Calculated properties

rhombohedral Mg$_{2}$Hg$_{3}$S$_{4}$Te (R3m, rhombohedral)
functional: PBEsol
volume: 26.2 Å³/atom

LaCuSeTe (R-3m)
functional: r2SCANh
volume: 27.6 Å³/atom

orthorhombic BiInSb$_{2}$Te$_{6}$ (Imm2, orthorhombic)
functional: HSE06
volume: 31.9 Å³/atom

Sr2LuAsO6 (C2/m)
functional: AM05
volume: 12.7 Å³/atom

orthorhombic Pt$_{2}$CuAl (Pmmm, orthorhombic)
functional: r²SCAN
volume: 13.7 Å³/atom

rhombohedral GaAl$_{4}$Sb$_{2}$As$_{3}$ (R3m, rhombohedral)
functional: PET-OMat-S (machine-learned potential)
volume: 26.2 Å³/atom

tetragonal Cs$_{2}$YbCl$_{4}$ (I4/mmm, tetragonal)
functional: r²SCAN
volume: 35.8 Å³/atom

CsBC (P63/mmc)
functional: PBEsol
volume: 14.6 Å³/atom